Task: estimate the DFT-r2SCAN result for a (110) slab of MgCdZnF6 (P42nm).
Answer: valence band maximum below the vacuum level 8.3 eV

Q: What does DFT-r2SCAN give for LuTiN2 (R-3m)?
A: The formation energy per atom is -1.9 eV/atom.

Task: estimate the DFT-r2SCAN result for the (001) surface of Ti6MnCu4Cd2 (I4/mmm) (no spin).
Answer: surface energy γ 0.8 J/m2

Task: estimate the r2SCAN+rVV10 result for CrGeO5 (Pc).
Answer: bulk modulus B_0 84 GPa

Q: What does DFT-r2SCAN give for the (111) surface of Sc4Ir7As6 (Im-3m)?
A: The adsorption energy of the undissociated CH4 molecule with the r²SCAN meta-GGA is -0.24 eV.

Q: What does r2SCAN+rVV10 give for TiSn3O8 (P2/c)?
A: The mass density is 6.49 g cm⁻³, the energy above the convex hull of competing phases is 16 meV per atom and the energy of cohesion is 5.47 eV/atom.

Q: What does r2SCAN+D4 give for boron nitride (Fmm2)?
A: The formation energy per atom is -1.4 eV/atom.
As measured, BN (hexagonal, P63/mmc) has a formation enthalpy of -252.5 kJ/mol (298 K).

Q: What does DFT-r2SCAN give for a (100) slab of TaNb2O6 (P-421m)?
A: The adsorption energy E_ads of H at the r2SCAN level is -0.41 eV.

Q: What does DFT-r2SCAN give for the neutral Se vacancy in Ba3SnSeS3 (R3m)?
A: The change in net magnetic moment per vacancy is 0.00 μ_B.

Task: estimate the DFT-r2SCAN result for wurtzite-derived cadmium tin nitride.
Answer: magnetization M 0.0 μ_B/atom

Q: What does G0W0 from r2SCAN give for Dy4O5S (P-3m1) (remark: 4f levels left out)?
A: The calculated difference between the direct and fundamental G0W0 band gaps without excitonic effects is 0.08 eV.

Q: What does r2SCAN+rVV10 give for In2SCl4 (P-1)?
A: The atomic volume is 25 A^3/atom.

Task: estimate the DFT-HSE06 result for LiZn2VMoO8 (R3).
Answer: calculated direct band gap 4.72 eV

Task: estimate the r2SCAN+U result for SrNi2V2O8 (R-3).
Answer: bulk modulus B_0 85 GPa

Task: estimate the r2SCAN+rVV10 result for YCdScTe4 (Imma).
Answer: bulk modulus B_0 48 GPa

Task: estimate the r2SCAN+U result for NiTi11O24 (C222).
Answer: formation energy per atom -3.0 eV/atom

Q: What does r2SCAN+rVV10 give for Sc2Ge3Br12 (P-31m)?
A: The formation energy per atom is -1.2 eV/atom.

Q: What does r2SCAN+rVV10 give for rock-salt SnAs (Fm-3m)?
A: The mass density is 6.85 g cm⁻³, the energy above the convex hull of competing phases is -8 meV per atom, the energy of cohesion is 3.35 eV/atom and the D(E_F) is 0.30 per eV per atom.

Task: estimate the DFT-r2SCAN result for Sr8Al12AsO24I (P-43m).
Answer: atomic volume 18 A^3/atom

Q: What does DFT-r2SCAN give for a (100) slab of Sc4Ru2ZnGa (P4/mmm) (remark: on the Sc2RuZn side of (100), C next to Sc, H to Ru and Sc)?
A: The dissociative adsorption barrier of gas-phase CH4 (r2SCAN) is 0.42 eV, the CH4 dissociation barrier relative to the adsorbed molecule at the r2SCAN level is 0.56 eV and the CH4 dissociation TS energy (r2SCAN) is 0.42 eV.

Task: estimate the DFT-r2SCAN result for PbGd8O13 (P21/m).
Answer: mass density 8.42 g cm⁻³ and energy of cohesion 6.71 eV/atom

Q: What does DFT-r2SCAN give for Ir16ZnAl15 (Fm-3m)?
A: The atomic volume is 13 A^3/atom.

Task: estimate the a search for hops corrected in HSE06 (with a learned potential, which alone relaxed some or all structures) result for SrCa2O3 (P-3m1).
Answer: HSE06 diffusion barrier for interstitial copper along the most favourable path 0.21 eV

Q: What does DFT-r2SCAN give for Ag3PbZn4In(AsO4)6 (C2)?
A: The mass density is 5.83 g cm⁻³, the energy above the convex hull of competing phases is 9 meV per atom and the energy of cohesion is 4.01 eV/atom.

Task: estimate the r2SCAN+U result for a (100) slab of manganese(II) chromite (Fd-3m) (differently terminated) (remark: may be polar).
Answer: surface energy γ 2.0 J/m2

Q: What does r2SCAN+rVV10 give for K3Au (C2/m)?
A: The formation energy per atom is -0.1 eV/atom.

Q: What does r2SCAN+rVV10 give for the (010) surface of Cs3RbPtTe (Pmc21)?
A: The surface energy γ is 0.2 J/m2.

Task: estimate the DFT-r2SCAN result for Zr9Pd8N6 (R32).
Answer: calculated band gap 0.0 eV

Q: What does DFT-r2SCAN give for Mg2Al2Ge2O9 (P-3c1)?
A: The bulk modulus B_0 is 200 GPa.

Task: estimate the evGW0 result for ordered GeSe0.25S0.75 (P-1).
Answer: calculated band gap 1.9 eV

Q: What does DFT-r2SCAN give for HfCuGa (F-43m) (elements: metals) (remark: another defect is cheaper)?
A: The lowest E_f (antisite pair) is 1.74 eV.

Q: What does DFT-r2SCAN give for Mn2AsTe (P-6m2)?
A: The magnetization M is 0.0 μ_B/atom.